DFT results

According to HSEsol, S_P (next to 1 Al and 3 Ga) in Ga7AlN6P2 [P3m1, #156] (substituted fraction x = 1/8) has a density of states within about 0.4 eV of the Fermi energy of 0.053 states/eV per atom.
According to DFT (r2SCAN), Ta_Zr (8-fold site) in Zr5Pb3Te [P63/mcm, #193] (substituted fraction x = 1/20) has a unit-cell parameter a of 8.834 Å, a length of lattice vector c of 6.159 Å, a ⟨dNN⟩ (dopant site, 8-fold coordination) of 3.095 Å and a ΔV_atom/V_atom of -0.742 %.
At the hybrid DFT (HSE06) level, Li_Cu in Sr2Cu2Zn [C2/m, #12] (substituted fraction x = 1/14) shows a ΔE_sub of 0.19 eV.
According to DFT (PBEsol), RaPbTeO6 [P312] (remark: without LO-TO splitting) has a top zone-centre optical mode of 640 cm^-1.